First-principles data

WC gives a (11-20)-oriented GaInNAs surface (space group R3m) (film 7.6 angstroms in thickness) a calculated Eg^dir of 0.653 eV.